At the DFT-LDA level, AsFTe (space group P3m1, No. 156) (remark: without LO-TO splitting) shows a maximum zone-center phonon frequency (no LO-TO splitting) of 259 cm-1.
At the PBEsol+DMFT level, Fe2Si (space group P-3m1) (+0.75% shear strain between [0001] and [11-20]) shows a largest long-lived d-shell local moment in the paramagnetic state of 2.296 μ_B and a maximum equal-time d-shell moment of 2.569 μ_B.
At the DFT-LDA level, SSe2TeZn4 (space group Cm, No. 8) (remark: doubtful: it includes the strain energy of another functional's geometry) shows a formation energy of -0.6 eV atom⁻¹.
At the PET-OMat-S (machine-learned potential) level, Pb5Se4Te (space group R3m, No. 160) (cell parameters taken from Hg5Se4Te) (remark: without LO-TO splitting) shows a maximum zone-center phonon frequency (no LO-TO splitting) of 171 cm-1.
According to PET-OMat-S (machine-learned potential), Cd2HgMgTe4 (space group Cm, No. 8) has a formation energy of -0.5 eV atom⁻¹.
At the HSEsol+SOC level, NiSi (nickel monosilicide) (space group P4/nmm, No. 129) shows a lowest optical phonon frequency at Γ (imaginary shown as negative) of 201.6 cm-1.
According to B3LYP, half-Heusler AlLiSn (space group F-43m, No. 216) has a theoretical band gap of 1.2 eV.
At the r²SCAN level, zincblende beryllium selenide (at 20 gigapascals) shows a V/N of 14 Å³/atom.
At the HSE level, HHf3Sn (space group Pm-3m, No. 221) (remark: without LO-TO splitting) shows a maximum zone-center phonon frequency (no LO-TO splitting) of 848 cm-1.
At the GGA-PBEsol level, Pb2SSe (space group I4_1/amd, No. 141) (at 3 gigapascals) shows a V/N of 26 Å³/atom.
At the DFT-LDA level, TaS2 (tantalum disulphide) (space group R-3m, No. 166) (ε_biax = -2.4% in the (0001) plane, all other strains zero) shows a lowest optical phonon frequency at Γ (imaginary shown as negative) of 237.8 cm-1.
According to GGA-PBEsol, CdHgZn3S3Te2 (space group Cm) has a lowest optical phonon frequency at Γ (imaginary shown as negative) of 23.51 cm-1.
At the GGA-PBEsol level, Sc2SnSe4 (space group C2/m) shows a GH of 24.02 GPa, a VRH-averaged elastic modulus E of 61.75 GPa, a Hill-averaged Poisson ratio of 0.285, a longitudinal wave speed cL in a polycrystal of 4.062 km/s, a polycrystalline shear wave velocity of 2.226 km/s and an elastic Debye temperature θD of 250.5 K.
According to rSCAN, HfS4Sn (space group Pnc2, No. 30) has a V/N of 22 Å³/atom.
According to MS-B86bl, Ta7Mo (space group P4/mmm) has a V/N of 17 Å³/atom.
According to GGA-PBEsol, Ni5Sn (space group Cmmm) has a formation energy of -0.1 eV atom⁻¹.
Experiment gives BiPO4 (phase not stated) an optical gap of 4.2 eV (Tauc-type extrapolation, hydrothermal powder, UV-Vis diffuse reflectance). According to HSE, BiPO4 (space group I41/a) has a theoretical band gap of 5.0 eV.
At the HSE level, NbRuAl2 (space group P4/mmm) shows a density of electronic states g(E) within roughly 0.2 eV on either side of the Fermi level of 0.322 states/eV per atom, an average Fermi velocity of 6.056 10⁵ m/s, a GH of 110.8 GPa, a VRH-averaged elastic modulus E of 276.3 GPa, a second-order elastic constant C11 of 349.8 GPa and a second-order elastic constant C12 of 103.8 GPa.
According to HSE, GeSr4Te5 (space group I4/mmm, No. 139) has a theoretical band gap of 1.6 eV.
According to HSE, half-Heusler HfRhAs (space group F-43m) has a theoretical band gap of 1.0 eV.
At the PBEsol+D3(BJ) level, IO2F (iodine dioxide fluoride) (space group Cc, No. 9) (remark: doubtful: this method may have relaxed the cell to another structure than the given one; without LO-TO splitting) shows a maximum zone-center phonon frequency (no LO-TO splitting) of 768 cm-1.
According to PET-OMat-S (machine-learned potential), GeRu4TiZn2 (space group P4/mmm, No. 123) has a B0 of 196 GPa.
According to GGA-PBEsol, monoclinic yttrium sesquioxide (space group C2/m, No. 12) (ε_[100] = +1.5%, uniaxial) has a lowest optical phonon frequency at Γ (imaginary shown as negative) of 91.05 cm-1.
According to r²SCAN, Ba4Mg (space group I4/m, No. 87) has a density of electronic states g(E) within roughly 0.2 eV on either side of the Fermi level of 1.401 states/eV per atom.